With r2SCAN, we obtain for the Sr-Ni-Al compound SrNiAl2 (R-3m, no. 166) a calculated band-gap energy of 0.00 eV.
With HSE12+SOC, we obtain for the (010) surface of Pb3SnSSe3 (Cm) (4.2 Å film) a calculated band-gap energy of 1.99 eV.
With rSCAN, we obtain for Cs2TeCl4Br2 (I4/mmm, no. 139) a calculated band-gap energy of 2.63 eV.
With mBEEF, we obtain for the Ag-Al compound Ag4Al3 (Fmmm, no. 69) a calculated band-gap energy of 0.00 eV.